## SrZrO3 in R-3
PBEsol results
remark: without LO-TO splitting
maximum zone-center phonon frequency (no LO-TO splitting): 644 cm-1

## Zr5Te in C2/m
r²SCAN results
average DOS within approximately ±0.2 eV of the Fermi level: 0.969 states/eV per atom

## NbAl2 in Pmmn
optPBE-vdW results
computed energy band gap: 0.00 eV

## D019 Fe3Sn in P63/mmc, +0.5% uniaxial strain along [1-100]
PBEsol results
computed energy band gap: 0.00 eV

## TaWRu4 in Cmmm
PBEsol results
volume per atom: 14.9 Å³/atom

## V2AlC MAX phase in P63/mmc, -2% uniaxial strain along [11-20]
r²SCAN results
remark: without LO-TO splitting
maximum zone-center phonon frequency (no LO-TO splitting): 721 cm-1

## Zr2FeZn in P4/mmm
r²SCAN results
lowest optical phonon frequency at Γ (imaginary shown as negative): 104.9 cm-1

## Pt2AgAu in P2/m, +1% biaxial strain in the (001) plane
HSE06 results
volume per atom: 16.3 Å³/atom

## Gd2Si2O7 in C2/m, at 20 GPa
PBEsol results
maximum distance from O to its first-shell neighbors: 1.657 Å
volumetric strain: -15.40 %

## Sr2BiI in R-3m
PBEsol results
computed energy band gap: 0.91 eV

## AgAuICl in Cm
SevenNet-0 (machine-learned potential) results
enthalpy of formation: -0.33 eV atom⁻¹

## Ba2GaVO6 in Fm-3m
PET-OMAD-S (machine-learned potential) results
lowest optical phonon frequency at Γ (imaginary shown as negative): 131.1 cm-1

## Nb4W in I4/m, +0.75% biaxial strain in the (001) plane
PBEsol results
computed energy band gap: 0.00 eV

## YScIn2N4 in P4/mmm
rVV10 results
volume per atom: 13.4 Å³/atom

## Zr2AgAl in Cmmm
HSE03 results
average DOS within approximately ±0.4 eV of the Fermi level: 0.690 states/eV per atom

## LaGa6Pd in P4/mmm
BEEF-vdW results
remark: doubtful
average DOS within approximately ±0.2 eV of the Fermi level: 0.353 states/eV per atom